HfV2Al4 (space group I4/mmm), cell parameters taken from HfV2Ga4
functional: HSE06 hybrid DFT
minimum optical phonon frequency ω_min at the Γ point (imaginary modes negative): 109.5 1/cm